NiAuSnSb (P3m1), (11-20) surface, 8.2 Å film by HISS+SOC -> computed E_gap 0.00 eV
Sn3Ge8Si (P3m1), As substitutional on Si, 1-in-4 replacement by MS1 (remark: doubtful: the moment doesn't fit the electron count, so bands are partly filled on this k-mesh) -> net μ_spin per cell 0.657 μ_B, highest spin magnetic moment among all atomic sites 0.058 μ_B
MgRbSbBr6 (P312), (11-20) surface plane, 3.5 Å slab by r2SCAN (remark: doubtful: the cell's symmetry or starting geometry may have kept it from a lower structure) -> surface energy 0.17 J m-2
epsilon-titanium(II) oxide, Nb substitutional on Ti (3-fold site), 1-in-18 replacement by HSE06 -> substitution energy E_sub 1.79 eV
AgLa6Mg5 (Cmmm), (010) surface plane, 16.5 Å slab by PBEsol -> surface energy 0.92 J m-2
GeSb2Se4 (Cm) by HSE06 -> computed E_gap 0.34 eV
Al2CuAu4Mg (R-3m), neutral O in an interstitial position, supercell size: 32 atoms by r2SCAN -> density of states within about 0.4 eV of the Fermi energy 0.255 states/eV per atom
BaSrGeS4 (P21/m) by PBEsol -> cell volume per atom 25.7 Å^3/atom
ZrCoGe (Pnma), (001) surface, 10.7 Å film by r2SCAN+rVV10 -> work function 3.52 eV
hafnium triselenide (P21/m), 2D sheet, number of layers: 3 by mBEEF -> electron affinity 5.04 eV
CoNaK2N6O12 (Fm-3), neutral H in an interstitial position, pure-element reservoirs, 44-atom supercell by LDA (remark: doubtful: it includes the strain energy of another functional's geometry) -> defect formation enthalpy ΔH_f 0.30 eV
SrNa2O2 (P-3m1) by MACE-MPA-0+D3(BJ) (machine-learned potential) -> formation energy from the elements -2.04 eV per atom
MnCuSrSe3 (P21/m), (010) surface plane, 3.9 Å slab by BEEF-vdW (remark: doubtful: it includes the strain energy of another functional's geometry) -> surface energy 0.28 J m-2
SrNiPb3 (I4mm) by PBEsol -> cell volume per atom 26.6 Å^3/atom
hafnium(III) nitride (P63/mmc), O substitutional on N, 1-in-16 replacement by r2SCAN+SOC -> density of states within about 0.4 eV of the Fermi energy 0.185 states/eV per atom
Pd8SbP2 (C2/m) by PET-OMAD-S (machine-learned potential) -> formation energy from the elements -0.51 eV per atom
CaRuRhC2 (I-4m2), Mn substituting for Ru, 1 in 5 by MACE-MPA-0 (machine-learned potential) -> substitution energy E_sub -0.29 eV
VScO3 (Pnma), (001) surface plane, 10.0 Å slab by GAM (remark: doubtful: it includes the strain energy of another functional's geometry) -> surface energy 1.20 J m-2
SnCu4Sr (F-43m), Ag substitutional on Cu, 1-in-16 replacement by SCAN -> computed electronic gap between occupied and empty levels 0.108 eV
Sr2GeAsSb (P-1) by PBEsol (remark: doubtful: it relaxed to a cell whose proportions differ from the given one's by over 8%) -> cell volume per atom 30.7 Å^3/atom
CuZrHf4 (P4/mmm) by MACE-MPA-0 (machine-learned potential) -> C44 61.75 GPa, ν_H 0.320, longitudinal wave speed c_L in a polycrystal 3.733 km/s, aggregate shear-wave velocity V_S 1.920 km/s, Debye temperature from elastic constants 233.0 K
AlCuPt2 (Pmmm), Li substitutional on Cu, 1-in-8 replacement by HISS -> density of states within about 0.4 eV of the Fermi energy 0.184 states/eV per atom
Pt2ZnGa2 (P4/mbm) by PBEsol -> formation energy from the elements -0.49 eV per atom
PtNb3S8 (P-3m1) by HSE06+D3(BJ) (remark: doubtful: the cell and its end members may not have kept one structure) -> ΔH_mix relative to PtS2 (P-3m1) and NbS2 (P-3m1) 122.2 meV atom⁻¹
GaMn4V3 (Pmmm), Pb substitutional on Ga, 1-in-4 replacement by optPBE-vdW (remark: doubtful: the result may owe much to the strain of another method's geometry) -> density of states within about 0.4 eV of the Fermi energy 0.830 states/eV per atom, spin polarization around the Fermi energy 2.30 %, net μ_spin per cell 14.55 μ_B, highest spin magnetic moment among all atomic sites 2.278 μ_B
Sc4GeCBi (P21/m), Au substitutional on Bi, 1-in-4 replacement by PBEsol -> substitution energy E_sub 0.22 eV
Ta8Pt (I4/mmm), neutral Ta vacancy (14-fold site), 27-atom cell by r2SCAN+SOC -> density of states within about 0.4 eV of the Fermi energy 0.807 states/eV per atom
Al3ZnSc2 (P63/mmc), (10-10) surface plane, 13.8 Å slab by r2SCAN -> surface energy 1.43 J m-2
Al3GaCu4Y2 (P-4m2), neutral Ga-on-Y antisite, pure-element reservoirs, 30-atom supercell by PBEsol -> defect formation enthalpy ΔH_f 3.14 eV
Zn2Mg2CaSrGe4 (C222) by OFR2 -> density of states within about 0.4 eV of the Fermi energy 0.314 states/eV per atom
zinc metagermanate (Pnma), Sn substitutional on Zn, 1-in-8 replacement by HSE06 -> computed largest E_g near the Fermi energy 2.489 eV, computed electronic gap between occupied and empty levels 1.060 eV
Hf5Ru3 (P4/mmm), Pd substituting for Ru (site 1 of 2), 1 in 12 by r2SCAN+SOC (remark: doubtful: it includes the strain energy of another functional's geometry) -> substitution energy E_sub 0.15 eV